Relaxed structures from a DFT study of a Ga vacancy near the interface of Si3N4 on the polar faces of Al0.25Ga0.75N

They can include metastable forms and reference structures, such as a clean host or a free molecule. Learned potentials proposed many of the starting structures, and made any amorphous part.

A periodic cell (Al20Ga54H21N146Si50, net moment 3 μB), relaxed in r2SCAN:
291
Lattice="11.4786 0 0 -0.4415 11.4701 0 -0.3003 -0.2072 23.7841" pbc="T T T"
H 7.266 10.334 0.018
N 10.196 1.205 0.472
N 0.039 6.638 0.53
N 9.173 4.412 0.676
N 6.99 1.986 0.782
N 3.831 2.72 0.831
N 0.748 3.527 0.834
N 6.092 5.031 0.759
N 2.126 8.909 0.826
N 10.56 9.687 0.815
N 4.304 11.086 0.776
N 1.636 0.422 0.934
N 8.302 7.377 0.914
N 5.244 8.053 0.896
N 3.1 5.812 0.955
N 7.466 10.431 1.003
Ga 8.741 2.504 1.244
Al 0.403 1.682 1.347
Ga 10.137 7.864 1.326
Al 9.248 10.975 1.31
Ga 6.534 0.286 1.427
Ga 3.358 0.899 1.433
Ga 5.688 3.195 1.395
Ga 2.576 4.099 1.447
Ga 10.95 4.88 1.392
Ga 7.836 5.577 1.442
Al 4.771 6.278 1.433
Ga 1.785 7.061 1.355
Al 0.838 10.194 1.406
Ga 6.986 8.64 1.537
Ga 3.901 9.336 1.492
N 9.226 10.944 3.228
N 0.36 1.756 3.258
N 8.791 2.522 3.253
N 10.966 4.855 3.3
N 4.838 6.337 3.348
N 1.725 7.125 3.344
N 10.1 7.849 3.286
N 0.858 10.082 3.316
N 6.524 0.214 3.373
N 3.486 0.961 3.378
N 5.659 3.329 3.351
N 2.574 4.063 3.402
N 7.828 5.552 3.365
N 6.947 8.621 3.445
N 3.894 9.323 3.418
Ga 1.682 0.45 3.916
Ga 10.102 1.248 3.941
Ga 6.995 2.023 3.934
Al 3.045 5.843 3.87
Ga 10.545 9.655 3.925
Ga 3.889 2.772 3.986
Ga 0.813 3.525 3.957
Ga 9.208 4.293 3.951
Al 6.088 5.062 3.966
Ga -0.033 6.615 3.983
Ga 8.33 7.349 3.971
Al 5.216 8.081 4.01
Al 2.133 8.859 3.991
Ga 7.454 10.441 3.966
Ga 4.339 11.15 4.035
N 3.05 6.061 5.758
N 1.692 0.452 5.891
N 10.099 1.221 5.894
N 7.004 1.961 5.904
N 4.037 2.611 5.886
N 0.586 3.488 5.857
N 9.246 4.312 5.903
N 6.112 5.047 5.854
N -0.04 6.571 5.937
N 8.333 7.366 5.909
N 5.201 8.132 5.89
N 2.154 8.863 5.896
N 10.531 9.655 5.878
N 7.421 10.459 5.919
N 4.372 11.114 5.986
Al 6.545 0.217 6.531
Ga 8.777 2.504 6.513
Al 10.974 4.833 6.539
Ga 7.872 5.568 6.499
Ga 4.79 6.312 6.527
Al 1.691 7.113 6.505
Ga 10.105 7.882 6.532
Ga 6.978 8.65 6.504
Al 3.891 9.354 6.522
Ga 9.207 10.917 6.543
Ga 3.439 0.937 6.583
Ga 0.399 1.722 6.572
Ga 5.694 3.277 6.553
Ga 0.822 10.147 6.553
N 6.537 0.214 8.436
N 10.985 4.798 8.426
N 7.824 5.555 8.435
N 1.718 7.101 8.385
N 6.945 8.626 8.449
N 3.921 9.321 8.414
N 3.423 0.983 8.535
N 0.417 1.691 8.535
N 8.764 2.502 8.456
N 5.645 3.282 8.501
N 4.832 6.314 8.477
N 10.104 7.912 8.475
N 0.844 10.191 8.527
N 9.211 10.912 8.495
N 2.615 3.997 8.666
Ga 9.195 4.313 9.034
Ga -0.042 6.604 9.038
Ga 8.314 7.36 9.019
Al 5.224 8.088 9.031
Ga 10.087 1.231 9.114
Ga 6.991 1.993 9.096
Al 3.92 2.731 9.099
Ga 0.825 3.511 9.12
Al 6.107 5.031 9.06
Ga 3.021 5.823 9.068
Ga 2.153 8.86 9.118
Ga 7.428 10.407 9.086
Ga 4.314 11.122 9.07
Al 1.718 0.45 9.182
Ga 10.557 9.692 9.195
N 8.343 7.38 10.927
N 5.211 8.085 10.917
N 3.913 2.751 11.009
N 9.192 4.312 10.957
N 6.129 5 10.951
N 2.966 5.845 11.035
N -0.019 6.642 10.957
N 7.431 10.409 11.048
N 4.265 11.043 11.01
N 1.688 0.451 11.105
N 10.068 1.292 11.058
N 7.044 1.977 11.068
N 0.809 3.49 11.141
N 2.179 8.806 11.084
N 10.557 9.754 11.213
Ga 10.966 4.864 11.531
Ga 6.466 0.164 11.594
Al 8.788 2.577 11.584
Ga 5.675 3.227 11.637
Ga 7.86 5.62 11.588
Ga 4.782 6.271 11.557
Ga 10.097 7.9 11.607
Ga 6.982 8.595 11.566
Al 3.929 9.263 11.611
Ga 3.479 0.961 11.718
Al 0.35 1.704 11.662
Al 1.669 7.069 11.679
Ga 2.604 4.054 11.77
Ga 9.13 11.023 11.761
Ga 0.942 10.114 11.875
H 0.221 1.5 13.239
H 3.731 1.121 13.297
N 6.093 0.006 13.424
N 8.941 2.945 13.39
N 10.79 5.202 13.457
N 8.072 5.771 13.503
N 5.004 6.11 13.455
N 9.99 7.819 13.499
N 6.977 8.283 13.453
N 1.392 7.151 13.55
N 4.056 8.693 13.559
N 5.576 3.142 13.73
N 2.951 4.273 13.652
N 9.021 -0.004 13.806
N 1.572 9.83 13.819
H 6.548 3.393 13.95
H -0.019 4.535 13.875
Si 9.145 4.566 13.939
Si 8.393 7.416 14.01
Si 5.487 7.618 14.045
H 4.259 9.627 13.952
Si -0.216 6.842 14.119
Si 4.552 4.655 14.21
H 0.44 2.649 14.294
Si 2.381 8.343 14.319
Si 5.601 1.342 14.448
H 9.32 10.971 14.358
Si 6.955 11.183 14.487
Si 8.837 1.721 14.569
N 0.549 3.388 15.003
N 7.258 1.384 15.147
Si 2.171 3.898 15.115
Si 0.893 10.604 15.111
N 1.522 0.806 15.377
N 10.667 10.648 15.534
N 9.2 4.32 15.607
N 3.368 2.739 15.707
N 8.462 7.858 15.717
N 4.655 0.463 15.772
N 10.092 1.836 15.772
N 5.686 7.655 15.757
N 6.586 10.177 15.791
N 4.706 4.837 15.943
N -0.385 6.794 15.871
Si 10.615 3.457 16.029
N 2.804 8.046 16.009
Si -0.103 0.808 16.138
Si 3.02 1.178 16.143
H 9.042 5.114 16.213
N 1.947 5.254 16.243
Si 7.033 8.589 16.298
Si 4.368 7.929 16.75
Si 4.536 3.346 16.838
Si 9.803 7.586 16.751
N 1.281 10.023 16.753
Si 5.265 10.864 16.78
H 6.423 2.069 16.925
Si 0.499 5.752 17.005
Si 3.44 5.395 17.051
Si -0.369 10.199 17.155
N 4.242 9.576 17.388
N 11.073 4.209 17.47
Si 2.506 9.166 17.454
N 5.695 2.369 17.581
H 6.809 6.046 17.692
N 2.591 1.353 17.791
N 10.297 8.917 17.796
N -0.148 0.316 17.864
N 9.397 6.434 17.943
N 6.852 0.122 18.033
N 4.051 6.702 17.953
N 7.081 8.768 18.011
N 3.489 4.006 18.053
H 2.033 0.616 18.195
N 0.605 6.747 18.443
H 8.749 2.138 18.493
Si 7.926 5.992 18.648
Si 7.369 10.361 18.738
Si 2.666 2.735 18.792
Si 10.06 3.886 18.908
Si 5.915 1.279 19.009
N 9.64 2.206 18.98
N 8.353 4.428 19.195
Si 10.566 6.513 19.226
N 2.105 8.85 19.192
Si 10.358 0.685 19.278
N 8.975 10.671 19.364
Si 10.108 9.297 19.499
Si 6.498 8.126 19.574
Si 4.271 6.279 19.675
N 4.976 -0.06 19.811
N 1.291 3.028 19.821
Si 1.604 7.268 19.795
N 10.927 4.978 19.933
N 3.804 2.307 19.983
N 5.423 4.905 20.017
N 2.562 5.86 20.13
N 7.496 6.862 20.102
N 4.89 7.925 20.127
N 6.395 2.479 20.231
N 9.899 7.771 20.173
N 6.636 9.755 20.176
Si 7.108 4.045 20.292
N 2.139 0.32 20.366
Si 1.715 10.065 20.437
Si 1.122 4.655 20.468
N -0.031 9.89 20.456
Si 4.891 3.374 20.61
Si 3.771 0.745 20.651
Si 4.779 9.739 20.659
Si 1.123 1.598 20.908
N 10.984 0.937 20.998
H -0.39 10.704 20.971
Si 8.692 7.374 21.323
N 0.704 7.371 21.414
H 0.164 8.236 21.373
N 3.136 9.88 21.533
Si 7.259 10.095 21.774
N 8.364 0.285 22.014
N 7.347 4.322 22.031
N 0.773 4.832 22.182
N 9.544 6.03 22.213
N 8.206 8.748 22.177
H 7.56 0.83 22.349
N 4.07 0.946 22.33
N 4.505 3.652 22.267
N 5.529 10.15 22.263
Si 9.803 1.259 22.373
N 1.665 2.299 22.394
N 10.106 3.039 22.375
H 5.472 6.145 22.389
Si -0.166 6.245 22.496
Si 8.955 4.407 22.686
Si 5.765 4.754 22.791
Si 4.048 10.832 22.811
Si 3.421 2.417 22.894
Si 0.367 3.353 22.894
H 1.906 8.691 23.589
H 10.206 9.457 23.574
H 7.944 7.328 23.687
H 4.975 7.916 23.66

A periodic cell (Al20Ga54H21N146Si50, charge +2, net moment 1 μB), relaxed in r2SCAN:
291
Lattice="11.4786 0 0 -0.4415 11.4701 0 -0.3003 -0.2072 23.7841" pbc="T T T"
H 7.342 10.349 0.021
N 10.219 1.214 0.501
N 0.042 6.629 0.536
N 9.208 4.408 0.689
N 6.125 5.025 0.738
N 7.017 1.986 0.774
N 3.86 2.711 0.814
N 0.763 3.524 0.838
N 2.145 8.93 0.814
N 10.581 9.692 0.824
N 4.321 11.089 0.771
N 8.315 7.378 0.914
N 5.272 8.075 0.86
N 1.642 0.444 0.987
N 7.498 10.441 1.014
Ga 8.767 2.495 1.242
N 3.111 5.814 1.272
Ga 1.736 7.122 1.312
Ga 10.142 7.873 1.319
Al 9.276 10.99 1.323
Ga 6.555 0.288 1.412
Ga 3.386 0.892 1.441
Al 0.412 1.7 1.392
Ga 5.716 3.187 1.388
Ga 2.568 3.983 1.439
Ga 10.975 4.866 1.422
Ga 7.872 5.572 1.432
Al 4.881 6.303 1.369
Al 0.849 10.211 1.419
Ga 7.016 8.656 1.53
Ga 3.927 9.35 1.483
Al 3.094 5.841 3.228
N 9.267 10.964 3.245
N 0.413 1.818 3.341
N 8.826 2.517 3.256
N 5.698 3.328 3.336
N 4.908 6.351 3.325
N 10.12 7.852 3.288
N 0.883 10.081 3.332
N 6.55 0.213 3.364
N 3.52 0.953 3.375
N 2.634 4.045 3.416
N 11.027 4.837 3.358
N 7.87 5.547 3.362
N 1.739 7.132 3.374
N 6.971 8.63 3.445
N 3.915 9.311 3.411
Ga 1.722 0.459 3.918
Ga 7.027 2.019 3.929
Ga 9.241 4.278 3.946
Al 6.126 5.047 3.937
Ga 10.567 9.662 3.927
Ga 10.142 1.268 3.964
Ga -0.027 6.62 3.98
Ga 8.347 7.348 3.957
Al 5.241 8.087 3.985
Al 2.159 8.861 3.986
Ga 7.484 10.457 3.955
Ga 4.369 11.15 4.029
Ga 3.957 2.746 4.058
Ga 0.92 3.568 4.063
N 6.155 5.018 5.828
N 1.721 0.454 5.894
N 10.177 1.267 5.92
N 7.056 1.948 5.896
N 4.017 2.639 5.915
N 9.31 4.288 5.902
N -0.073 6.575 5.94
N 8.323 7.356 5.902
N 5.188 8.099 5.877
N 2.167 8.822 5.898
N 10.544 9.66 5.885
N 7.452 10.467 5.912
N 4.4 11.063 5.974
N 0.957 3.643 6.19
Al 6.556 0.215 6.518
Ga 3.498 0.959 6.533
Ga 8.793 2.489 6.531
Ga 5.672 3.212 6.513
Ga 7.941 5.536 6.496
Ga 10.056 7.915 6.545
Ga 7.011 8.682 6.504
Al 3.896 9.348 6.537
Ga 0.465 1.727 6.634
Al 10.975 4.844 6.593
Ga 5.135 6.37 6.615
Al 1.475 7.273 6.611
Ga 0.82 10.182 6.565
Ga 9.234 10.949 6.551
N 2.073 4.351 6.831
N 2.386 4.026 8.221
N 6.517 0.21 8.422
N 7.786 5.554 8.422
N 1.678 7.112 8.405
N 6.912 8.617 8.438
N 3.897 9.315 8.415
N 3.387 0.972 8.501
N 8.733 2.501 8.468
N 5.6 3.286 8.47
N 10.92 4.81 8.46
N 4.788 6.297 8.462
N 10.073 7.915 8.479
N 0.823 10.179 8.528
N 9.188 10.907 8.496
N 0.381 1.673 8.575
Al 3.844 2.74 8.954
Ga 2.956 5.8 9.038
Ga 8.281 7.356 9.034
Ga 10.042 1.218 9.142
Ga 6.948 1.989 9.092
Ga 9.139 4.305 9.065
Al 6.088 4.997 9.072
Ga -0.107 6.604 9.084
Al 5.193 8.109 9.058
Ga 7.403 10.409 9.094
Ga 4.293 11.136 9.061
Al 1.698 0.438 9.191
Ga 0.715 3.492 9.165
Ga 2.142 8.884 9.158
Ga 10.531 9.698 9.22
N 3.828 2.793 10.882
N 6.094 5 10.943
N 8.314 7.373 10.931
N 5.18 8.081 10.922
N 9.15 4.311 10.973
N 2.927 5.819 10.974
N -0.05 6.64 10.975
N 7.402 10.406 11.047
N 4.234 11.049 10.993
N 1.651 0.439 11.098
N 10.026 1.291 11.073
N 6.994 1.981 11.054
N 0.774 3.491 11.129
N 2.159 8.799 11.096
N 10.53 9.753 11.222
Ga 6.434 0.166 11.594
Al 8.74 2.575 11.601
Ga 5.601 3.218 11.592
Ga 10.922 4.863 11.558
Ga 7.821 5.618 11.615
Ga 4.744 6.266 11.554
Ga 10.065 7.904 11.628
Ga 6.959 8.594 11.579
Al 3.907 9.275 11.633
Ga 3.439 0.984 11.666
Al 0.316 1.69 11.668
Al 1.646 7.061 11.682
Ga 2.567 4.046 11.773
Ga 9.096 11.021 11.791
Ga 0.918 10.11 11.903
H 3.675 1.174 13.227
H 0.205 1.501 13.242
N 6.072 0.007 13.42
N 8.911 2.942 13.4
N 4.968 6.111 13.441
N 10.767 5.193 13.468
N 8.046 5.765 13.518
N 1.381 7.139 13.546
N 9.973 7.81 13.508
N 6.961 8.275 13.454
N 2.931 4.263 13.635
N 4.041 8.695 13.562
N 5.546 3.132 13.689
N 9.006 -0.015 13.808
N 1.552 9.82 13.818
H 6.526 3.382 13.875
H -0.044 4.523 13.893
Si 9.119 4.56 13.959
Si 8.376 7.411 14.024
Si 5.469 7.613 14.048
H 4.242 9.624 13.971
Si -0.228 6.834 14.127
Si 4.537 4.646 14.199
H 0.426 2.642 14.3
Si 2.366 8.333 14.325
H 9.302 10.961 14.367
Si 5.596 1.343 14.453
Si 6.936 11.174 14.485
Si 8.823 1.716 14.58
N 0.535 3.386 15.002
N 7.243 1.378 15.147
Si 2.158 3.891 15.112
Si 0.88 10.6 15.114
N 1.51 0.803 15.373
N 10.654 10.643 15.536
N 9.189 4.316 15.624
N 3.362 2.733 15.694
N 8.453 7.851 15.723
N 4.644 0.459 15.763
N 10.081 1.832 15.775
N 5.676 7.644 15.755
N 6.571 10.167 15.784
N 4.7 4.828 15.928
N -0.39 6.789 15.874
Si 10.606 3.453 16.039
N 2.794 8.04 16.009
Si -0.114 0.803 16.14
Si 3.009 1.174 16.138
H 9.034 5.11 16.232
N 1.945 5.249 16.235
Si 7.022 8.581 16.3
Si 4.359 7.923 16.75
Si 4.534 3.337 16.83
Si 9.799 7.582 16.757
N 1.274 10.02 16.75
Si 5.257 10.858 16.776
H 6.424 2.065 16.924
Si 3.438 5.388 17.044
Si 0.499 5.747 17.006
Si -0.377 10.194 17.156
N 4.234 9.571 17.384
N 11.077 4.204 17.476
Si 2.499 9.164 17.453
N 5.692 2.36 17.577
H 6.811 6.037 17.697
N 2.587 1.349 17.787
N 10.295 8.91 17.802
N -0.151 0.311 17.865
N 9.4 6.428 17.948
N 4.049 6.693 17.949
N 6.854 0.112 18.026
N 3.491 4 18.048
N 7.078 8.761 18.011
H 2.022 0.615 18.187
N 0.611 6.739 18.445
H 8.758 2.136 18.502
Si 7.93 5.984 18.651
Si 7.373 10.354 18.735
Si 2.666 2.73 18.788
Si 10.072 3.88 18.917
Si 5.922 1.267 19.001
N 9.646 2.201 18.996
N 8.365 4.421 19.197
Si 10.571 6.507 19.227
N 2.107 8.845 19.192
Si 10.36 0.677 19.281
N 8.977 10.664 19.374
Si 10.113 9.29 19.505
Si 6.504 8.118 19.573
Si 4.278 6.273 19.669
N 4.982 -0.071 19.808
N 1.296 3.023 19.827
Si 1.612 7.263 19.79
N 10.937 4.975 19.947
N 3.803 2.304 19.983
N 5.436 4.901 20.021
N 2.57 5.854 20.137
N 7.502 6.856 20.106
N 4.895 7.917 20.125
N 6.399 2.468 20.226
N 9.908 7.763 20.181
N 6.644 9.748 20.177
Si 7.122 4.027 20.284
N 2.145 0.312 20.366
Si 1.719 10.057 20.437
Si 1.138 4.652 20.467
N -0.025 9.881 20.465
Si 3.778 0.738 20.639
Si 4.897 3.368 20.596
Si 4.786 9.727 20.654
Si 1.133 1.59 20.906
N 10.994 0.93 21.006
H -0.384 10.695 20.979
Si 8.695 7.369 21.322
N 0.715 7.368 21.425
H 0.174 8.234 21.38
N 3.141 9.867 21.538
Si 7.268 10.083 21.773
N 8.383 0.271 22.04
N 7.371 4.303 22.029
N 0.799 4.831 22.199
N 9.552 6.024 22.223
N 8.208 8.733 22.193
N 4.086 0.937 22.321
N 4.515 3.652 22.262
N 5.539 10.135 22.267
H 7.579 0.818 22.375
Si 9.823 1.249 22.371
N 1.677 2.289 22.399
N 10.126 3.032 22.387
H 5.487 6.137 22.387
Si -0.164 6.237 22.477
Si 8.977 4.399 22.685
Si 5.796 4.74 22.76
Si 4.061 10.824 22.798
Si 3.438 2.404 22.872
Si 0.378 3.343 22.887
H 5.026 7.987 23.628
H 1.918 8.736 23.575
H 10.226 9.469 23.582
H 7.958 7.341 23.686

A periodic cell (Al20Ga54H21N146Si50, charge +1), relaxed in r2SCAN:
291
Lattice="11.4786 0 0 -0.4415 11.4701 0 -0.3003 -0.2072 23.7841" pbc="T T T"
H 7.261 10.336 0.017
N 10.197 1.206 0.466
N 0.039 6.642 0.525
N 9.172 4.414 0.672
N 6.987 1.99 0.793
N 3.83 2.724 0.828
N 0.745 3.53 0.83
N 6.09 5.033 0.754
N 2.127 8.911 0.823
N 10.562 9.692 0.811
N 4.302 11.089 0.776
N 8.301 7.379 0.91
N 5.242 8.055 0.892
N 1.641 0.432 0.958
N 3.094 5.809 0.956
N 7.465 10.433 1.001
Ga 8.742 2.51 1.25
Ga 10.134 7.869 1.33
Al 9.246 10.976 1.313
Ga 6.536 0.283 1.435
Ga 3.375 0.908 1.446
Al 0.391 1.698 1.354
Ga 5.683 3.203 1.403
Ga 10.946 4.885 1.395
Ga 7.837 5.581 1.444
Al 4.779 6.283 1.436
Ga 1.776 7.068 1.364
Al 0.836 10.184 1.413
Ga 2.567 4.088 1.46
Ga 6.985 8.641 1.54
Ga 3.901 9.337 1.498
N 9.226 10.947 3.227
N 0.363 1.754 3.255
N 8.791 2.524 3.251
N 10.963 4.861 3.294
N 4.831 6.336 3.34
N 1.728 7.124 3.339
N 10.101 7.854 3.285
N 0.861 10.086 3.315
N 6.523 0.218 3.375
N 3.483 0.968 3.383
N 5.659 3.33 3.351
N 2.572 4.069 3.398
N 7.828 5.555 3.362
N 6.945 8.622 3.445
N 3.894 9.328 3.418
Ga 1.681 0.452 3.932
Ga 10.102 1.251 3.944
Ga 6.995 2.026 3.941
Al 3.045 5.85 3.924
Ga 10.545 9.658 3.929
Ga 3.888 2.782 4.019
Ga 0.805 3.53 3.982
Ga 9.209 4.298 3.955
Al 6.089 5.066 3.967
Ga -0.034 6.616 3.985
Ga 8.331 7.352 3.974
Al 5.213 8.082 4.015
Al 2.135 8.859 3.999
Ga 7.454 10.442 3.97
Ga 4.338 11.153 4.043
N 0.569 3.489 5.849
N 3.052 6.069 5.765
N 1.693 0.46 5.898
N 10.094 1.221 5.895
N 7.014 1.962 5.906
N 4.038 2.622 5.898
N 9.238 4.318 5.904
N 6.112 5.051 5.853
N -0.036 6.573 5.934
N 8.338 7.371 5.91
N 5.209 8.145 5.894
N 2.149 8.876 5.899
N 10.534 9.658 5.879
N 7.425 10.463 5.92
N 4.376 11.112 5.988
Al 6.548 0.219 6.532
Ga 8.783 2.512 6.513
Al 10.987 4.825 6.531
Ga 7.866 5.575 6.499
Ga 4.761 6.311 6.516
Al 1.711 7.099 6.497
Ga 10.114 7.881 6.529
Ga 6.982 8.652 6.504
Al 3.89 9.353 6.524
Ga 9.212 10.918 6.543
Ga 3.448 0.961 6.581
Ga 0.404 1.752 6.566
Ga 5.681 3.276 6.55
Ga 0.824 10.155 6.557
N 6.541 0.214 8.438
N 10.99 4.797 8.426
N 7.828 5.557 8.436
N 1.722 7.101 8.386
N 3.924 9.321 8.417
N 3.43 0.985 8.541
N 0.421 1.693 8.537
N 8.77 2.503 8.459
N 5.649 3.28 8.506
N 4.836 6.314 8.476
N 10.109 7.912 8.475
N 6.951 8.626 8.45
N 0.847 10.195 8.533
N 9.216 10.914 8.496
N 2.623 3.991 8.701
Ga 9.201 4.314 9.027
Al 6.11 5.032 9.049
Ga 3.024 5.812 9.049
Ga -0.037 6.603 9.028
Ga 8.319 7.361 9.012
Al 5.228 8.086 9.022
Ga 10.095 1.234 9.109
Ga 6.996 1.994 9.09
Al 3.918 2.738 9.099
Ga 0.842 3.515 9.108
Ga 2.155 8.856 9.109
Ga 7.433 10.406 9.078
Ga 4.317 11.123 9.063
Al 1.723 0.455 9.178
Ga 10.561 9.692 9.186
N 6.136 4.999 10.948
N 8.348 7.38 10.925
N 5.218 8.083 10.916
N 3.921 2.747 11.033
N 9.195 4.311 10.955
N 2.976 5.852 11.039
N -0.016 6.641 10.954
N 7.439 10.406 11.043
N 4.27 11.04 11.01
N 1.699 0.455 11.116
N 10.077 1.291 11.06
N 7.051 1.972 11.068
N 2.181 8.805 11.083
N 0.813 3.489 11.157
N 10.562 9.752 11.212
Ga 10.967 4.864 11.521
Ga 4.794 6.271 11.54
Ga 6.475 0.158 11.581
Al 8.794 2.575 11.578
Ga 5.692 3.225 11.626
Ga 7.868 5.619 11.573
Ga 10.101 7.899 11.595
Ga 6.988 8.596 11.556
Al 3.932 9.26 11.598
Ga 3.494 0.954 11.715
Al 0.355 1.705 11.661
Ga 2.612 4.055 11.741
Al 1.67 7.07 11.665
Ga 9.136 11.022 11.749
Ga 0.943 10.113 11.858
H 0.23 1.506 13.247
H 3.796 1.129 13.31
N 6.101 -0.017 13.414
N 8.937 2.945 13.389
N 6.976 8.284 13.45
N 10.784 5.202 13.453
N 8.066 5.774 13.499
N 5.011 6.104 13.452
N 1.398 7.138 13.549
N 9.989 7.811 13.494
N 4.055 8.684 13.557
N 5.588 3.14 13.736
N 2.971 4.28 13.667
N 9.025 -0.007 13.803
N 1.565 9.813 13.818
H -0.028 4.531 13.864
Si 9.142 4.563 13.935
H 4.261 9.622 13.944
H 6.563 3.378 13.956
Si 8.39 7.42 14.008
Si 5.488 7.626 14.042
Si -0.219 6.834 14.116
Si 4.588 4.644 14.219
H 0.444 2.658 14.29
Si 2.385 8.337 14.315
Si 5.6 1.325 14.418
H 9.326 10.968 14.35
Si 6.962 11.174 14.48
Si 8.835 1.715 14.561
N 0.547 3.396 15.002
N 7.253 1.375 15.134
Si 2.156 3.922 15.131
Si 0.888 10.593 15.109
N 1.524 0.799 15.368
N 10.666 10.646 15.534
N 9.195 4.325 15.606
N 3.346 2.757 15.711
N 8.463 7.859 15.715
N 4.655 0.472 15.76
N 10.091 1.838 15.767
N 5.687 7.651 15.755
N 6.584 10.173 15.788
N 4.722 4.834 15.949
N -0.383 6.796 15.87
Si 10.608 3.46 16.027
N 2.807 8.041 16.008
Si -0.11 0.807 16.132
Si 3.024 1.174 16.123
H 9.038 5.121 16.209
N 1.952 5.268 16.25
Si 7.034 8.587 16.298
Si 4.372 7.93 16.75
Si 4.546 3.349 16.841
Si 9.804 7.587 16.75
N 1.282 10.022 16.75
Si 5.271 10.871 16.773
H 6.421 2.059 16.919
Si 0.493 5.758 17.009
Si 3.449 5.401 17.057
Si -0.369 10.2 17.155
N 4.237 9.582 17.373
N 11.075 4.211 17.467
Si 2.504 9.166 17.457
N 5.688 2.353 17.573
H 6.814 6.046 17.689
N 2.587 1.358 17.773
N 10.299 8.917 17.796
N -0.141 0.32 17.861
N 9.401 6.436 17.944
N 6.849 0.12 18.03
N 3.491 4.003 18.046
N 4.06 6.705 17.954
N 7.078 8.767 18.01
H 1.964 0.648 18.136
N 0.606 6.749 18.445
H 8.745 2.14 18.501
Si 7.929 5.993 18.648
Si 7.369 10.36 18.737
Si 2.669 2.731 18.791
Si 10.061 3.887 18.906
Si 5.911 1.272 19.014
N 9.643 2.207 18.975
N 8.357 4.429 19.193
Si 10.568 6.515 19.229
N 2.109 8.849 19.189
Si 10.358 0.686 19.277
N 8.976 10.673 19.356
Si 10.107 9.299 19.498
Si 6.502 8.127 19.577
Si 4.278 6.281 19.679
N 4.977 -0.068 19.81
N 1.303 3.029 19.825
Si 1.607 7.269 19.796
N 10.935 4.978 19.93
N 3.822 2.296 19.961
N 5.425 4.902 20.007
N 2.567 5.859 20.125
N 7.5 6.863 20.102
N 4.893 7.925 20.128
N 6.402 2.477 20.224
N 9.898 7.774 20.174
N 6.639 9.756 20.176
Si 7.114 4.044 20.291
N 2.14 0.323 20.354
Si 1.717 10.067 20.433
Si 1.131 4.656 20.47
N -0.029 9.89 20.451
Si 3.772 0.74 20.648
Si 4.895 3.372 20.605
Si 4.781 9.737 20.662
Si 1.122 1.594 20.907
N 10.984 0.935 20.995
H -0.39 10.702 20.968
Si 8.693 7.375 21.327
N 0.705 7.369 21.408
H 0.168 8.236 21.371
N 3.134 9.883 21.53
Si 7.26 10.098 21.776
N 8.363 0.288 22.008
N 7.346 4.321 22.027
N 0.78 4.832 22.182
N 9.548 6.027 22.207
N 8.208 8.751 22.175
H 7.556 0.837 22.328
N 4.069 0.946 22.326
N 4.502 3.652 22.258
N 5.528 10.151 22.263
Si 9.802 1.261 22.374
N 1.66 2.29 22.396
N 10.106 3.04 22.369
H 5.468 6.142 22.379
Si -0.164 6.245 22.498
Si 8.955 4.406 22.686
Si 5.765 4.754 22.789
Si 4.049 10.833 22.813
Si 3.422 2.417 22.894
Si 0.364 3.353 22.893
H 1.907 8.69 23.586
H 10.205 9.459 23.571
H 7.94 7.333 23.684
H 4.975 7.921 23.656
